DFT results

* indium zinc oxide (amorphous, 1 In per 2 Zn), O atom (bonded to 1 In and 3 Zn; 2.64 Å from the defect) at an O vacancy holding two H (charge 0; as two H on metals; the missing O was bonded to 4 In; nearest metals In at 2.3 Å, In at 2.6 Å, In at 2.6 Å, In at 2.8 Å and Zn at 3.0 Å): HSE06 on r2SCAN geometries (remark: such values missed their lab check; a learned potential made the glass; the sign means little, as η is near 1) quadrupole coupling C_Q of ¹⁷O -1.98 MHz
* indium zinc oxide (amorphous, 1 In per 5 Zn), O atom (bonded to 4 Zn; 3.40 Å from the defect) at an O vacancy (charge +2; the missing O was bonded to 4 Zn; nearest metals Zn at 2.1 Å, Zn at 2.5 Å, Zn at 2.6 Å, Zn at 2.7 Å and Zn at 3.7 Å): LAK on r2SCAN geometries (remark: such values missed their lab check; a learned potential made the glass; includes a lasting rearrangement of the glass) quadrupole coupling C_Q of ¹⁷O -2.54 MHz
* amorphous In-Ga-Zn oxide (In:Ga:Zn = 2:1:1), O atom (bonded to 3 In and 1 Zn; 3.19 Å from the defect) at an O vacancy holding one H (charge -1; as H on metal; the missing O was bonded to 1 Ga and 2 Zn; nearest metals Zn at 1.6 Å, Ga at 1.6 Å, Zn at 2.2 Å, Zn at 2.6 Å and In at 3.3 Å): LAK on r2SCAN geometries (remark: such values missed their lab check; a learned potential made the glass; the structure isn't a minimum in HSE06; it may ionize in a larger cell; metals trap two of the electrons, and in HSE06 such forms are almost never as stable as charge +1) quadrupole coupling C_Q of ¹⁷O 4.43 MHz
* amorphous InGaZnO_x (In/Ga/Zn molar ratio 2/3/1), O atom (bonded to 3 Ga at 1.86 to 1.92 Å), pristine structure from quench run 1: DFT-r2SCAN (remark: such values missed their lab check; a learned potential made the glass) quadrupole coupling C_Q of ¹⁷O 6.63 MHz, field-gradient asymmetry η 0.68
* low-density a-InGaZnO4 model with ρ = 5.24 g·cm⁻³, O atom (bonded to 1 In and 2 Ga; 2.86 Å from the defect) at interstitial H (charge -1; as H on metal; nearest metals Zn at 1.6 Å, Zn at 1.7 Å, Ga at 3.0 Å, In at 3.1 Å and Zn at 3.1 Å): LAK on r2SCAN geometries (remark: such values missed their lab check; a learned potential made the glass; usually not the lowest form at this charge; includes a lasting rearrangement of the glass) quadrupole coupling C_Q of ¹⁷O 5.56 MHz
* amorphous InGaZnO_x (In/Ga/Zn molar ratio 1/1/2), O atom (bonded to 1 In, 1 Ga and 2 Zn; 3.06 Å from the defect) at an O vacancy (charge 0; the missing O was bonded to 2 In and 2 Zn; nearest metals Zn at 1.7 Å, In at 2.2 Å, In at 2.6 Å, Zn at 3.0 Å and Ga at 3.1 Å): HSE06 on r2SCAN geometries (remark: such values missed their lab check; a learned potential made the glass) quadrupole coupling C_Q of ¹⁷O 3.95 MHz
* amorphous In-Ga-Zn oxide (In:Ga:Zn = 1:3:2), O atom (bonded to 3 In and 1 Zn; 2.60 Å from the defect) at interstitial H (charge +1; as a hydroxyl; nearest metals Ga at 2.3 Å, Zn at 2.7 Å, In at 2.7 Å, Ga at 2.9 Å and In at 2.9 Å): HSE06 on r2SCAN geometries (remark: such values missed their lab check; a learned potential made the glass; the sign means little, as η is near 1) quadrupole coupling C_Q of ¹⁷O -1.99 MHz
* amorphous InGaZnO_x (In/Ga/Zn molar ratio 1/3/6), O atom (bonded to 4 Zn; 3.05 Å from the defect) at an O vacancy holding one H (charge +1; as H on metal; the missing O was bonded to 1 In, 1 Ga and 2 Zn; nearest metals Ga at 1.9 Å, Zn at 2.0 Å, Zn at 2.4 Å, In at 2.8 Å and Zn at 3.6 Å): DFT-r2SCAN (remark: such values missed their lab check; a learned potential made the glass) quadrupole coupling C_Q of ¹⁷O -0.68 MHz, field-gradient asymmetry η 0.83
* gallium zinc oxide (amorphous, 1 Ga per 1 Zn), O atom (bonded to 2 Ga and 1 Zn; 3.30 Å from the defect) at interstitial H (charge -1; as a hydroxyl; nearest metals Ga at 2.2 Å, Ga at 2.4 Å, Zn at 2.4 Å, Zn at 2.6 Å and Zn at 2.7 Å): LAK on r2SCAN geometries (remark: such values missed their lab check; a learned potential made the glass; metals trap two of the electrons, and in HSE06 such forms are almost never as stable as charge +1; includes a lasting rearrangement of the glass) quadrupole coupling C_Q of ¹⁷O -4.83 MHz
* amorphous InGaZnO_x (In/Ga/Zn molar ratio 5/1/3), O atom (bonded to 4 In; 3.41 Å from the defect) at an O vacancy holding one H (charge +1; as H on metal; the missing O was bonded to 2 In, 1 Ga and 1 Zn; nearest metals In at 2.0 Å, In at 2.2 Å, Zn at 2.5 Å, Ga at 2.8 Å and Zn at 3.6 Å): HSE06 on r2SCAN geometries (remark: such values missed their lab check; a learned potential made the glass; the structure isn't a minimum in HSE06) quadrupole coupling C_Q of ¹⁷O -1.04 MHz
* indium gallium oxide (amorphous, 1 In per 5 Ga), O atom (bonded to 2 In and 2 Ga at 1.89 to 2.26 Å), pristine structure from quench run 2: DFT-r2SCAN (remark: such values missed their lab check; a learned potential made the glass) quadrupole coupling C_Q of ¹⁷O -2.22 MHz, field-gradient asymmetry η 0.24
* indium zinc oxide (amorphous, 5 In per 1 Zn), O atom (bonded to 3 In; 2.66 Å from the defect) at interstitial H (charge +1; as a hydroxyl; nearest metals Zn at 2.6 Å, In at 2.7 Å, Zn at 2.8 Å, In at 2.9 Å and In at 3.2 Å): DFT-r2SCAN (remark: such values missed their lab check; a learned potential made the glass) quadrupole coupling C_Q of ¹⁷O 3.40 MHz, field-gradient asymmetry η 0.22
* amorphous InGaZnO_x (In/Ga/Zn molar ratio 4/1/1), O atom (bonded to 4 In; 2.65 Å from the defect) at an O vacancy holding two H (charge +2; as one H on metal and a hydroxyl; the missing O was bonded to 3 In and 1 Ga; nearest metals In at 2.2 Å, In at 2.2 Å, In at 2.3 Å, Ga at 2.4 Å and In at 3.1 Å): HSE06 on r2SCAN geometries (remark: such values missed their lab check; a learned potential made the glass) quadrupole coupling C_Q of ¹⁷O 3.09 MHz
* amorphous In-Ga-Zn oxide (In:Ga:Zn = 2:2:1), O atom (bonded to 2 Ga and 1 Zn; 2.63 Å from the defect) at interstitial H (charge +1; as a hydroxyl; nearest metals Ga at 2.3 Å, Ga at 2.4 Å, Ga at 2.6 Å, Zn at 2.7 Å and In at 2.7 Å): DFT-r2SCAN (remark: such values missed their lab check; a learned potential made the glass) quadrupole coupling C_Q of ¹⁷O 4.93 MHz, field-gradient asymmetry η 0.65
* amorphous InGaZnO_x (In/Ga/Zn molar ratio 3/1/2), O atom (bonded to 3 In; to 3 In and 1 Ga without the defect; 3.09 Å from the defect) at an O vacancy holding one H (charge +1; as H on metal; the missing O was bonded to 2 In, 1 Ga and 1 Zn; nearest metals In at 2.0 Å, In at 2.2 Å, Ga at 2.3 Å, Zn at 2.9 Å and Ga at 3.3 Å): DFT-r2SCAN (remark: such values missed their lab check; a learned potential made the glass) quadrupole coupling C_Q of ¹⁷O 4.04 MHz, field-gradient asymmetry η 0.63
* amorphous In2O3, O atom (bonded to 3 In at 2.09 to 2.21 Å), defect-free, quenched sample 3: HSE06 on r2SCAN geometries (remark: such values missed their lab check; a learned potential made the glass) quadrupole coupling C_Q of ¹⁷O 6.71 MHz
* indium gallium oxide (amorphous, 1 In per 2 Ga), O atom (bonded to 3 Ga; 3.45 Å from the defect) at interstitial H (charge +1; as a hydroxyl; nearest metals Ga at 2.4 Å, Ga at 2.5 Å, In at 2.6 Å, In at 2.9 Å and In at 3.1 Å): HSE06 on r2SCAN geometries (remark: such values missed their lab check; a learned potential made the glass) quadrupole coupling C_Q of ¹⁷O 4.76 MHz
* amorphous InGaZnO_x (In/Ga/Zn molar ratio 2/1/3), O atom (bonded to 1 In, 1 Ga and 2 Zn; 2.79 Å from the defect) at an O vacancy holding two H (charge 0; as two H on metals; the missing O was bonded to 1 In, 1 Ga and 2 Zn; nearest metals Ga at 1.9 Å, Zn at 2.1 Å, Zn at 2.1 Å, In at 2.4 Å and Zn at 3.3 Å): LAK on r2SCAN geometries (remark: such values missed their lab check; a learned potential made the glass) quadrupole coupling C_Q of ¹⁷O -3.96 MHz
* amorphous In-Ga-Zn oxide (In:Ga:Zn = 3:1:1), O atom (bonded to 3 In and 1 Zn; 3.03 Å from the defect) at an O vacancy holding one H (charge +1; as H on metal; the missing O was bonded to 2 In and 2 Zn; nearest metals Zn at 2.0 Å, In at 2.1 Å, In at 2.4 Å, Zn at 2.6 Å and Zn at 3.1 Å): HSE06 on r2SCAN geometries (remark: such values missed their lab check; a learned potential made the glass) quadrupole coupling C_Q of ¹⁷O 3.36 MHz
* indium gallium oxide (amorphous, 3 In per 1 Ga), O atom (bonded to 4 In; 3.74 Å from the defect) at an O vacancy holding two H (charge 0; as two H on metals; the missing O was bonded to 3 In; nearest metals In at 1.9 Å, In at 2.1 Å, In at 2.1 Å, In at 3.7 Å and In at 3.7 Å): HSE06 on r2SCAN geometries (remark: such values missed their lab check; a learned potential made the glass) quadrupole coupling C_Q of ¹⁷O -1.77 MHz
* amorphous InGaZnO_x (In/Ga/Zn molar ratio 1/1/4), O atom (bonded to 2 In and 2 Zn; 2.65 Å from the defect) at an O vacancy holding two H (charge 0; as two H on metals; the missing O was bonded to 4 Zn; nearest metals Zn at 1.9 Å, Zn at 2.0 Å, Zn at 2.1 Å, Zn at 2.1 Å and Zn at 3.7 Å): DFT-r2SCAN (remark: such values missed their lab check; a learned potential made the glass; includes a lasting rearrangement of the glass) quadrupole coupling C_Q of ¹⁷O -2.43 MHz, field-gradient asymmetry η 0.69
* amorphous-phase Ga2O3, O atom (bonded to 3 Ga at 1.85 to 1.91 Å), pristine structure from quench run 2: LAK on r2SCAN geometries (remark: such values missed their lab check; a learned potential made the glass) quadrupole coupling C_Q of ¹⁷O 4.96 MHz
* gallium zinc oxide (amorphous, 1 Ga per 2 Zn), O atom (bonded to 2 Ga and 1 Zn; 3.80 Å from the defect) at an O vacancy (charge +2; the missing O was bonded to 1 Ga and 2 Zn; nearest metals Zn at 2.5 Å, Zn at 2.5 Å, Ga at 2.9 Å, Ga at 3.1 Å and Ga at 3.4 Å): DFT-r2SCAN (remark: such values missed their lab check; a learned potential made the glass; includes a lasting rearrangement of the glass) quadrupole coupling C_Q of ¹⁷O 5.68 MHz, field-gradient asymmetry η 0.45
* amorphous InGaZnO_x (In/Ga/Zn molar ratio 5/1/6), O atom (bonded to 1 Ga and 3 Zn; 2.69 Å from the defect) at interstitial H (charge +1; as a hydroxyl; nearest metals Zn at 2.4 Å, Zn at 2.5 Å, In at 2.5 Å, Zn at 2.5 Å and Ga at 2.6 Å): HSE06 on r2SCAN geometries (remark: such values missed their lab check; a learned potential made the glass) quadrupole coupling C_Q of ¹⁷O -2.91 MHz
* indium zinc oxide (amorphous, 2 In per 1 Zn), O atom (bonded to 3 In at 2.07 to 2.15 Å), pristine structure from quench run 1: HSE06 on r2SCAN geometries (remark: such values missed their lab check; a learned potential made the glass) quadrupole coupling C_Q of ¹⁷O 2.94 MHz
* amorphous InGaZnO_x (In/Ga/Zn molar ratio 3/2/1), O atom (bonded to 1 In, 1 Ga and 1 Zn at 1.82 to 2.07 Å), pristine structure from quench run 2: HSE06 on r2SCAN geometries (remark: such values missed their lab check; a learned potential made the glass) quadrupole coupling C_Q of ¹⁷O 3.94 MHz
* amorphous InGaZnO_x (In/Ga/Zn molar ratio 1/2/1), O atom (bonded to 1 In, 2 Ga and 1 Zn; 3.15 Å from the defect) at an O vacancy holding two H (charge +2; as one H on metal and a hydroxyl; the missing O was bonded to 1 Ga and 3 Zn; nearest metals Zn at 1.8 Å, Zn at 1.9 Å, Zn at 2.1 Å, Ga at 2.4 Å and In at 3.4 Å): LAK on r2SCAN geometries (remark: such values missed their lab check; a learned potential made the glass) quadrupole coupling C_Q of ¹⁷O 1.41 MHz
* amorphous InGaZnO_x (In/Ga/Zn molar ratio 4/2/3), O atom (bonded to 2 In and 2 Zn at 1.90 to 2.27 Å), pristine structure from quench run 1: LAK on r2SCAN geometries (remark: such values missed their lab check; a learned potential made the glass; the sign means little, as η is near 1) quadrupole coupling C_Q of ¹⁷O -1.17 MHz
* amorphous InGaZnO_x (In/Ga/Zn molar ratio 10/1/1), O atom (bonded to 4 In; 2.96 Å from the defect) (the higher in coupling of 2 such) at an O vacancy (charge 0; the missing O was bonded to 3 In; nearest metals In at 1.7 Å, In at 2.1 Å, In at 2.1 Å, In at 3.1 Å and In at 3.6 Å): DFT-r2SCAN (remark: such values missed their lab check; a learned potential made the glass; the sign means little, as η is near 1) quadrupole coupling C_Q of ¹⁷O 1.89 MHz, field-gradient asymmetry η 0.93
* amorphous InGaZnO_x (In/Ga/Zn molar ratio 2/1/2), O atom (bonded to 3 In and 1 Zn; 3.09 Å from the defect) at an O vacancy (charge +2; the missing O was bonded to 3 In; nearest metals In at 2.5 Å, In at 2.5 Å, In at 2.5 Å, In at 3.3 Å and Zn at 3.4 Å): LAK on r2SCAN geometries (remark: such values missed their lab check; a learned potential made the glass; includes a lasting rearrangement of the glass) quadrupole coupling C_Q of ¹⁷O 1.80 MHz